Simulation summary

r²SCAN+rVV10 gives wurtzite ZnO with Cd on 8.33% of the cation sites ((0001) film at -2% biaxial strain, one quasi-random Zn44Cd4O48 cell, uniform polarization reversal through the layered hexagonal structure) an average anion displacement relative to the cations of 1.397 Å and an effective charge of an anion over its travel of -1.95 e. RPBE predicts that helium interstitial at an edge dislocation with Burgers vector b = 1/2⟨110⟩ in Ni (Fm-3m, cubic) (b = 1/2⟨110⟩, ξ ∥ ⟨112⟩, (111) glide plane, defect repeated periodically every 8.7 Å along the line) (remark: the same calculation in r2SCAN missed its lab check) has a defect–dislocation interaction energy, with attraction counted as positive of 1.12 eV. GGA-PBEsol gives the band of the Si-O stretch of OH bonded to Si (mixed with the motion of the slab's own bonds; the higher in wavenumber of 2 such; 2 modes per cell) at the reacting site before the step O-HfCl3* + N2H4 → O-HfCl2(NHNH2)* + HCl (earlier: HfCl4 binds at O-H and loses Cl as HCl) on hydroxylated α-cristobalite SiO2(101) (single silanols, 4.9 OH/nm²) (1.6 nm² supercell) (remark: such values missed their lab check in r2SCAN+rVV10) an intensity-weighted ⟨ν̃_harm⟩ of 970 1/cm. HSE06 (relaxed in HSE06) gives substitutional Cl on the O site in amorphous Ga-Zn-O (Ga:Zn = 2:1) (substituting an O whose pristine bonds were Ga 1.94 Å, Zn 1.97 Å, Zn 1.98 Å, Ga 2.13 Å, EF = E_CBM, chemical potentials from ½Cl2 and ½O2) (remark: a learned potential made the glass; not checked against measurements; one site in one model) an energy required to form the defect in charge state +1 of 2.27 eV. harmonic transition-state theory on r²SCAN+rVV10//rev-vdW-DF2 gives the reaction CH4* → CH3* + H* on Al-terminated Al3Ta(110) precovered with 8.6 CH3 per nm² (1.4 nm² cell) (remark: the same calculation in rev-vdW-DF2 missed its lab check on clean surfaces' barriers; the layer has a lower arrangement that the search missed; the layer rearranges into a higher form than its reference, and a lower one may exist) a log10 k_fwd (s⁻¹) at 200 °C of -15.2, a log10 k_fwd (s⁻¹) at 300 °C of -10.9, a log10 k_fwd (s⁻¹) at 400 °C of -7.8 and a log10 of the reactive uptake coefficient at 300 °C, excluding site blocking by the layer of -22.3. r²SCAN+rVV10 + harmonic transition-state theory gives V_O near the interface of amorphous Al2O3 deposited on monolayer WSe2 (2.1 Å into the amorphous Al2O3 from interface 1, total charge +1, reaction: H in the O vacancy → the vacancy + H on a nearby anion) (remark: one path at one site in one model; may include a change elsewhere in the stack; an end point may not be fully relaxed; the path dips below its start; the reactants have a lower arrangement; only H's modes are counted, with one too many at the saddle; no tunnelling; not checked against measurements) a forward H/D kinetic isotope effect at 125 °C of 0.7 and a forward H/D kinetic isotope effect at 400 °C of 0.8. a mean-field microkinetic model on rev-vdW-DF2 (worse than guessing on published processes) gives thermal ALD of Mo on Mo(321) from Mo(PhEt)2, then H2O (doses: 10 Pa for 2 s then 100 Pa for 10 s, with 5 s purges, PhEt: ethylbenzene) (remark: this model missed its lab check; every site acts as a step edge in the model; the precursor already loosens a ligand as it lands; the model has no sink for the precursor's carbon, so any that stays limits growth; saturation is unsure, as dense layers rebuild the surface; by-products leave only because the model's crowding weakens their binding; self-limited growth) a net per-cycle Mo growth at 400 °C of 2.6 atoms/nm². HSE gives the V_Al–C_N pair in AlN (total magnetic moment 0 μB for q = +2 and 1 μB for q = +1) (remark: it has rearranged away from the named sites; the same atoms are lower as another defect; one charge is never the lowest (negative U); an unsure charge correction; such energies were too low in their lab check) a vertical emission energy for radiative capture of an electron by the defect in charge state +2 of 1.68 eV, a Franck-Condon photoionization energy for electron release from charge +1 of 3.98 eV, a vertical emission energy for radiative hole capture at charge state +1 of 1.61 eV and an optical ionization energy (vertical) for hole detrapping from charge +2 of 3.91 eV. r²SCAN predicts that an In atom (bonded to 5 O; 3.90 Å from the defect) at interstitial H (charge +1; as a hydroxyl; nearest metals In at 2.6 Å, In at 2.6 Å, In at 2.7 Å, Zn at 2.8 Å and Zn at 2.9 Å) in amorphous In-Zn oxide (In:Zn = 2:1) (remark: such values missed their lab check, which had only other elements; a learned potential made the glass; the sign means little, as η is near 1) has an indium-115 quadrupolar coupling C_Q of 166 MHz and an electric field gradient asymmetry parameter of 0.92. optB88-vdW on rev-vdW-DF2 geometries predicts that an ordered monolayer of the sulfonic acid C6H6O3S (R-SO3H → RSO3* + H*, R = phenyl, H* on a surface anion) on bare rutile TiO2(110) (2.61 molecules per nm², 1 per cell) (remark: this kind of calculation missed its lab check; sensitive to the slab's thickness; such changes were mostly too negative) has a surface-dipole contribution to the work function change on coating (vacuum-level step, no band bending) of -1.19 eV. ωB97X-D3(BJ) predicts that the transition state of the gas-phase protolysis Si(CH3)3(N(CH3)2) + CH3CH2OH → Si(CH3)2(N(CH3)2)(OCH2CH3) + CH4 (on the singlet potential energy surface) has a bond-forming H···C distance of 1.50 Å and a Mayer's bond order for the nascent hydrogen-carbon bond of 0.36. HSE gives the Ti_Hf–N_O pair in ZrHfO4 (Pc, monoclinic) (polar orthorhombic phase, Hf and Zr in alternate (001) planes, charge 0, spin 1/2, on the O site with 2 Hf and 1 Zr at a mean 2.11 Å, about C1 symmetry, nucleus: O with 1 Hf at 2.10 Å, 2 Zr at 2.10 to 2.23 Å and 1 Ti at 2.32 Å, 2.69 Å from the atom with the most spin) (remark: this charge is never the stable one) a site-projected net spin of p character (PAW sphere) of 0.030 electrons. r²SCAN+rVV10 gives a freestanding ZrO2 membrane with (110) faces and 6 cation layers, derived from the tetragonal P42/nmc polymorph (hkl for a 3.6 × 3.6 × 5.2 Å cell, surface substitution of 1 × (2 N for 3 O) per 26 Å² cell per side) (remark: not checked against measurements; it may have no barrier to the lower form; only metastable) a layer-averaged cation Bader charge (cation layer 1 from the surface, mean of top and bottom) of 2.47 e, a layer-averaged cation Bader charge (cation layer 2 from the surface, mean of top and bottom) of 2.59 e and a layer-averaged cation Bader charge (cation layer 3 from the surface, mean of top and bottom) of 2.68 e. B3LYP-D4/C-PCM predicts that the second intermediate in the aqueous cleavage of the Si-O bond of Si(OH)3-OC(O)CH3 (a cluster model of deposited SiO2) by HF (3 further explicit waters, etchant at 1 mol/L, associative path; at this point: adduct) has a d(Si–O) for the bond to the leaving group of 1.868 Å, a Si–F distance to the incoming group of 1.669 Å and a new bond–leaving group bond angle of 178 deg. HSE06 on r²SCAN+rVV10 geometries gives ZnO:Li,Sc (16.7 and 16.7 cat%, respectively), layered hexagonal structure with the layers fixed flat (zero pressure, one Zn32Li8Sc8O48 SQS) (remark: this method missed its lab check) a calculated Eg (counting any defect levels) of 2.74 eV. HISS gives a •N≡Ga3 dangling bond with an added F, near the interface of SiO2 on polar-face GaN (N-face GaN(000-1)/SiO2, interface no. 2, 1.1 Å on the GaN side) (remark: one site in one model; shallow levels aren't counted; a lower structure may be missing; the passivant doesn't stay bonded at the defect; the defect moves or rebonds away from this site) an energetically favoured charge state with EF at the top of the GaN valence band of 0.00 e and a stable charge state at the CBM of GaN of -2 e.